Within r2SCAN, an O atom (bonded to 2 In and 1 Zn; 3.61 Å from the defect) at an O vacancy (charge +2; the missing O was bonded to 1 In, 2 Ga and 1 Zn; nearest metals Ga at 2.1 Å, Ga at 2.2 Å, In at 2.5 Å, Zn at 2.8 Å and Ga at 3.7 Å) in low-density amorphous InGaZnO4 (5.53 g/cm³) (remark: not checked against measurements; a learned potential made the glass; without the cell's charged background, about 0.2 eV higher per unit of positive charge; with the core hole its sign may differ) is found to have an initial-state O 1s core-level binding energy shift relative to the O average in the defect-free film of -0.41 eV and an initial-state O 1s core-level shift (CLS) from the same atom's binding energy in the pristine structure of 0.09 eV.
the surface reaction SiBrI2(a) → SiI2(a) + Br(a) on the Si termination of TiSi(210) (unit cell axes b < c < a) was studied in harmonic transition-state theory on RPBE//rev-vdW-DF2 (remark: a bond is so stretched that an adsorbate may be little more than its pieces; no saddle was found on the path), where its lg(k_rev/s⁻¹) at 300 °C, site-normalised, unit coverages equals 11.5.
A Ga atom (bonded to 5 O at 1.84 to 2.08 Å) in amorphous In-Ga-Zn oxide (In:Ga:Zn = 2:2:1) (defect-free, quenched sample 4) was studied in r²SCAN with semicore states (remark: such values missed their lab check; a learned potential made the glass), where its gallium-71 quadrupolar coupling C_Q equals -13.7 MHz.
A substitutional zirconium impurity in Si (neutral, Zr relaxed off the site, 1e20 defects/cm³) was studied in PBEsol (partly with r²SCAN force constants) + T-matrix and Boltzmann transport (remark: the same calculation in r2SCAN missed its lab check; from a small supercell, whose images affect the defect strongly), where its drop in κ_lat at T = 300 K equals 60 % and its thermal resistivity increment ΔW (300 K) equals 12 m K/kW.
The reaction O-Hf(C5H5)(NMe2)2* + O3 → O-Hf(C5H5)(NMe2)(NMeCH2-OOOH)* (oxidant's insertion; following O-H* + HfCp(NMe2)3 → O-Hf(C5H5)(NMe2)2* + HNMe2; the grafted Hf is bonded to two O of the surface) on hydroxylated monoclinic-phase HfO2 (-111), OH site density 2.3 per nm² terminal plus 2.3 per nm² bridging (1.31 nm² cell) was studied in HSE06-D3(BJ)//r²SCAN+rVV10 (remark: not checked against measurements; a barrierless path may exist; a higher saddle may lie on the way; an electron probably moves on adsorption; one determinant describes ozone poorly; the surface has already gained unpaired spins), where its forward reaction barrier from the adsorbed state equals 1.24 eV.
Within RPBE//r²SCAN+rVV10, the reaction C4H9S* → C4H9* + S* at a full inhibitor layer of butanethiol (bound by BuSH → C4H9S* + ½ H2; 6.1 per nm²) on clean (111) facet of Cu (1.48 nm² cell) (remark: r2SCAN+rVV10 missed its lab check on layers' densities and losses) is found to have an energy barrier to reaction of 1.61 eV.
Within r²SCAN+rVV10, polar o-ZrO2 with 12.5% of the cations replaced by Ce ((111) film at +2% biaxial strain, one quasi-random Zr28Ce4O64 cell) is found to have a V per cation of 35.66 Å³, a mean polar off-site displacement of the anion sublattice from fluorite of 0.239 Å and a half the trace of the in-plane stress tensor (tensile positive) of 6.0 GPa.
Within PBEsol ΔSCF on r²SCAN+rVV10 geometries, an F atom (in C4F5; bonded to C; F-C 1.30 Å) of reacted hexafluorobutadiene (split into C5H3F5 (with CH3 from the slab, with no bond to the surface) and F (on Si)) on CH3-functionalized a-SiO2 with 4.1 Si-CH3 sites per nm² (coverage 0.69 per nm²) (remark: its lab check passed, but had no case like this; one small patch, and a learned potential made the glass; other products may be lower) is found to have a F 1s core-level binding energy (CLBE, from the surface's pre-adsorption vacuum level, aligned to one measured peak) of 693.55 eV.
Within PBEsol, Ag on Mo's site in Mo (space group Im-3m) (remark: this method missed its lab check) is found to have a relaxation volume of 1.1 Å³, a strain derivative of the formation energy under tensile biaxial strain in the (110) plane of -21 meV/% and a strain derivative of the defect formation energy under uniaxial tension along [100] of -9 meV/%.
Within r²SCAN+rVV10, a shorted capacitor of polar (Pca21) Hf0.5Zr0.5O2 (111) between Pd(111) electrodes (6 cation planes thick, ordered alloy, fcc Pd strained to fit the film, abrupt single-domain model, polarization counted from cubic fluorite) (remark: not checked against measurements) is found to have an electric field in the film perpendicular to the interfaces (positive in the polarisation direction) of -1.2 MV/cm.
the gas-phase reaction InCl2(NEtMe) → InCl2 + NEtMe was studied in a collision-limit estimate on PBE0-D3(BJ) (remark: not checked against measurements), where its log10 of the upper limit to the high-pressure-limit rate constant (s⁻¹) at 200 °C equals -4.1, its log10 of the upper limit to the high-pressure-limit rate constant (s⁻¹) at 300 °C equals 0.0 and its log10 of the upper limit to the high-pressure-limit rate constant (s⁻¹) at 400 °C equals 3.0.
Within PBE0-D3(BJ)//ωB97X-D3(BJ), the gas-phase dissociation LaH(OMe)2 → La(OMe)2 + H (remark: not checked against measurements) is found to have a BDE(0 K) of 2.64 eV.
An In atom (bonded to 6 O; 3.77 Å from the defect) at interstitial H (charge -1; as H on metal; nearest metals Zn at 1.7 Å, Zn at 1.8 Å, In at 2.6 Å, In at 2.9 Å and Ga at 3.0 Å) in amorphous In-Ga-Zn oxide (In:Ga:Zn = 5:1:6) was studied in LAK on r²SCAN geometries (remark: such values missed their lab check, which had only other elements; a learned potential made the glass; usually not the lowest form at this charge), where its ¹¹⁵In nuclear quadrupole coupling constant (C_Q) equals -402 MHz.
Oxygen at an interstitial site in W (space group Pm-3n) (under 1 bar each of H2O and H2, if no compound forms) was studied in RPBE on rescaled r²SCAN geometries (remark: the same calculation in r2SCAN missed its lab check on heats of solution), where its log₁₀ solubility of O (O/host atomic ratio) at 100 °C equals -33.6, its log₁₀ solubility of O (O/host atomic ratio) at 400 °C equals -19.7 and its log₁₀ solubility of O (O/host atomic ratio) at 800 °C equals -13.1.
Within HSE06, F on O's site in amorphous In-Ga-Zn oxide (In:Ga:Zn = 3:1:1) (at an O site originally bonded to In at 2.09 Å, In at 2.12 Å, In at 2.15 Å) (remark: a learned potential made the glass; not checked against measurements; one site in one model) is found to have an incorporation energy of ½F2 into the O vacancy (initial charge +2, final charge +1, Fermi energy at the CBM, negative if exothermic) of -4.27 eV.
Within r²SCAN+rVV10, (2,4-dimethylpentadienyl)(ethylcyclopentadienyl)ruthenium adsorbed on a full inhibitor layer of (dimethylamino)trimethylsilane (bound by SiMe3(NMe2) → SiC5H14N* + ½ H2; 1.9 per nm²) on clean (0001) facet of Ru (1.57 nm² cell) (remark: not checked against measurements) is found to have an E_ads of the molecule (negative = bound) of -0.70 eV.